DFT results

| Formula | Case | Theory | Closest tantalum–oxygen distance, charge state -1 [angstrom] |
|---|---|---|---|
| cubic scandium oxide | Ta at an interstitial site | hybrid DFT (HSE06) | 2.21 |